DFT results

A sheet of Ga2TeSe [P3m1] (2 layers) was studied in revPBE+D3(BJ), where its hole effective mass m$_{h}$* harmonically averaged over directions equals 1.311 m_e.